{"formula": "Er5C2Br9", "sg": "P21/c", "xc": "r2SCAN+rVV10", "distance to the next valence band [eV]": 0.00}